Computed values

Crystal & System & Theory & ¹⁷O hyperfine coupling (A$_{xx}$ + A$_{yy}$ + A$_{zz}$)/3 [MHz] & ¹⁷O dipolar hyperfine coupling T (A∥ = a$_{iso}$ + 2T) [MHz] & e²qQ/h for ¹⁷O [MHz] & Atomic spin population (Voronoi partitioning) [electrons] \\
\hline
monoclinic HfO$_{2}$ & pair made of a Zr-for-Hf substitution and a S-for-O substitution, charge -1, spin 1/2, on the O site with 3 Hf at a mean 2.08 Å, about C1 symmetry, nucleus: O with 3 Hf at 2.13 to 2.25 Å and 1 Zr at 2.18 Å, 2.18 Å from the atom with the most spin & DD-PBE0 on HSE06 geometries & 1.12 & -6.19 & -0.50 & 0.069 \\